Calculated properties

Zr3CTe (space group Cmcm) by r2SCAN+rVV10 -> formation energy per atom -0.93 eV atom⁻¹
Cs2NaGaP2 (space group Ibam) by r2SCAN -> density 3.95 g/cm³, E_hull (compound itself excluded from the hull) -33 meV per atom, cohesive energy 2.61 eV atom⁻¹; vs experiment: Cs2NaGaP2 (phase not stated): density 4.01 g/cm³ (orthorhombic, X-ray density)
Ba3Sc4O9 (space group R-3) by an optimally tuned hybrid (PBE-based, with a spin-orbit correction) -> calculated E_g,dir − E_g,fund (OT hybrid functional) 0.22 eV
CeNi(BO3)2 (space group R-3), wavelength: 589 by HSE06 -> HSE06 refractive index at 589 nm 2.04, optical birefringence at a wavelength of 589 nm based on the HSE06 electronic structure 0.075
Sr7Hg8CdS16 (space group P-1) by HSEsol -> atomic volume 26.6 Å3/atom
K3SiTe3 (space group C2/m) by r2SCAN+rVV10 -> density 3.43 g/cm³, E_hull (compound itself excluded from the hull) -83 meV per atom, cohesive energy 3.13 eV atom⁻¹; vs experiment: density 3.36 g/cm³ (monoclinic, directly measured)
YSc24In7S48 (space group R3) by r2SCANh -> formation energy per atom -1.89 eV atom⁻¹
NaAgO (space group I4/mmm) by HSE06 -> calculated smallest direct band-gap energy E_g,dir 2.61 eV
Ti6CN (space group P-31c), dilute-limit Pd incorporation by r2SCAN -> ΔH_sol(Pd) 0.71 eV, Pd solution enthalpy at saturation 2.08 eV, ΔV per Pd atom -3.3 Å^3
Sr3Au4Ge4 (space group Immm), neutral Sr vacancy by r2SCAN -> change in net magnetic moment per vacancy 0.00 μ_B
Ni4TiGeO8 (space group F-43m) by r2SCAN+U -> shear modulus G 81 GPa, Young's modulus E 213 GPa
LaTa(PO4)2(SO4) (space group Cc) by HSE06 -> formation energy per atom -2.50 eV atom⁻¹